cubic MgLa4Ru (F-43m), iron atom occupying a ruthenium lattice site, substitution level 1/4 by BEEF-vdW (remark: doubtful: it includes the strain energy of another functional's geometry) -> ΔE_sub 1.2 eV
orthorhombic Ti3Ta2NbGe4 (Amm2) by LDA (remark: doubtful: it includes the strain energy of another functional's geometry) -> mixing energy relative to Ti3Ta3Ge4 and Ti3Nb3Ge4 in the Amm2 structure -7.320 meV/atom
Pd4Ag3Cu (C2/m), Ni substituting for Pd, 1 in 16 by HSE06 -> DOS near E_F (about ±0.4 eV) 0.323 states/eV per atom
trigonal RbMnVBr6 (P312), neutral interstitial vanadium, simulation box of 27 atoms by PBEsol -> DOS near E_F (about ±0.4 eV) 0.486 states/eV per atom, spin polarization near the Fermi level 99.93 %, total spin magnetic moment of the cell 26 μ_B, maximum local spin moment 4.435 μ_B